r²SCAN run on Au6AgIn3 [P21/m] finished: formation energy = -0.2 eV/atom
PET-MAD-S 1.6 (machine-learned potential) run on rhombohedral FrKI₂ [R3̄m] finished: elastic constant C44 = 8.33 GPa, Poisson's ratio (Hill average) = 0.291, longitudinal speed of sound in a polycrystal = 1.972 km/s, transverse speed of sound in a polycrystal = 1.071 km/s, elastic Debye temperature = 94.40 K
EAM (force field) run on tetragonal Fe₃Co₃Ni (110) [I4mm], film thickness 6.9 Å finished: surface energy = 1.8 J/m2
vdW-DF-cx run on orthorhombic CaMgSb₂ (100) [Pmmn], film thickness 10.9 Å (remark: doubtful: it includes the strain energy of another functional's geometry) finished: surface energy = 0.9 J/m2
HSE06 run on Pd3Cu [P63/mmc], (0001) surface, 8.9 Å film finished: work function = 5.1 eV
LDA run on rhombohedral Sc₈C₃Se₃O [R3̄m], neutral Oᵢ, simulation box of 30 atoms finished: density of states within about 0.4 eV of the Fermi level = 0.345 states/eV per atom
MACE-MPA-0 (machine-learned potential) run on CsCl-type YAl (110), film thickness 12.6 Å finished: surface energy = 1.2 J/m2
r²SCAN run on trigonal In₅AlAs₅Sb [P3m1] finished: lattice constant a = 4.320 Å, lattice constant c = 21.24 Å
r²SCAN run on ScAlO₃, (010) film, around 8 Å in thickness, indices relative to the ordered structure's axes finished: calculated band gap = 4.1 eV
r²SCAN run on tetragonal Sr₄Mg₃ (110) [I4/mmm], film thickness 8.6 Å finished: mean distance to the nearest neighbour = 3.440 Å, distance between the film's outermost nuclei = 6.117 Å, shortest distance between two atoms = 3.107 Å
OFR2 run on orthorhombic Ti₈SnGeN₄O₂ [Imm2] finished: density of states within about 0.4 eV of the Fermi level = 0.515 states/eV per atom
HSE06 run on WO3 [P63/mcm], S substituting for O (next to 1 W), 1 in 18 (remark: doubtful: it includes the strain energy of another functional's geometry) finished: substitution energy = 3.3 eV
HSE06 run on RbCdIrCl6 [P312] (remark: doubtful) finished: electron effective mass = 4.22 m_e
BLYP run on CoPt₃Ni₃, (010) film, around 7 Å in thickness, indices relative to the ordered structure's axes, outermost Pt exchanged for Pd finished: magnetic moment = 0.7 μB/atom
MEAM (force field) run on monoclinic Cr₃FeCo₈ [Cm] finished: shear modulus (Hill average) = 59.11 GPa, Young's modulus (Hill average) = 161.5 GPa, highest zone-centre vibration of the computed cell = 300.8 cm⁻¹, energy of mixing from CrCo2 and FeCo2 in the Cmcm structure = 0.072 meV/atom, Poisson's ratio (Hill average) = 0.367, longitudinal speed of sound in a polycrystal = 5.769 km/s
r²SCAN run on hexagonal Nb₁₂Al₅SiC₆ [P6̄2m] finished: formation energy = -0.6 eV/atom
r²SCAN run on tetragonal Co₃GaAl₂ [P4/mmm], Pb_Ga, 1/4 substitution finished: substitution energy = 2.9 eV
LDA run on trigonal Al [P31m] (remark: doubtful) finished: density of states within about 0.4 eV of the Fermi level = 0.456 states/eV per atom
HSE06 run on Na4AgCl5 [R-3m], (11-20) surface, 4.0 Å film finished: calculated band gap = 4.4 eV
PBEsol run on Pd₄Ni, (001) film, approximately 9 Å thick, {100} in cubic notation finished: magnetic moment = 0.4 μB/atom
MS-B86bl run on monoclinic BaP₃ [C2/m], Sn_P (3-fold site), 1/24 substitution (remark: doubtful: the moment doesn't fit the electron count, so bands are partly filled on this k-mesh) finished: calculated widest gap near the Fermi level = 0.540 eV, calculated gap between filled and empty levels = 0.000 eV
r²SCAN run on Pt₈Pd, (110) film, film thickness ~12 Å, {100}-oriented with respect to the parent cubic axes, Ru in place of the outermost Pt finished: work function = 5.2 eV
MACE-MPA-0 (machine-learned potential) run on La2Ni3Pd3Au [Cm] finished: volume = 18 Å³/atom
EAM (force field) run on L12 Pd₃Ag (111), film thickness 9.0 Å finished: surface energy = 1.3 J/m2
PBEsol run on orthorhombic YRhGa (010) [Pnma], film thickness 4.3 Å finished: calculated band gap = 0.0 eV
r2SCAN+rVV10 run on tetragonal SrZr₂Pt₂ [I4/mmm], neutral v_Sr, 25-atom simulation cell, with respect to the elemental phases finished: formation energy = 2.7 eV
PET-MAD-S 1.6 (machine-learned potential) run on trigonal Hg₂ZnSe₃ (112̄0) [P3m1], film thickness 4.2 Å finished: surface energy = 0.2 J/m2
r²SCAN run on hexagonal ScS (101̄0) [P6₃/mmc], film thickness 6.1 Å finished: mean distance to the nearest neighbour = 2.573 Å, distance between the film's outermost nuclei = 5.152 Å, shortest distance between two atoms = 2.572 Å
r²SCAN run on tetragonal IrNi₅Zn₄ (101) [P4/mmm], film thickness 10.4 Å finished: surface energy = 2.1 J/m2
HSE06 run on Sn3Si11C2 [P3m1], Mg substituting for Sn (site 1 of 3), 1 in 9 finished: density of states within about 0.4 eV of the Fermi level = 0.070 states/eV per atom
r²SCAN run on rhombohedral Ba₆PtAu₂Zn [R3], neutral v_Au (next to 1 Zn), simulation box of 30 atoms finished: density of states within about 0.4 eV of the Fermi level = 0.812 states/eV per atom
r2SCAN+rVV10 run on tetragonal YHfNi [P4/nmm] (remark: doubtful: it includes the strain energy of another functional's geometry) finished: formation energy = -0.3 eV/atom